Within r2SCAN+D3(BJ), Zr4I4BrCl3 in P1 is found to have an average distance between Br and its 3 nearest neighbours of 2.826 Å.
SrGe2Br6 in C2/m was studied in r2SCAN+rVV10, where its average distance between Br and its 3 nearest neighbours equals 2.895 Å.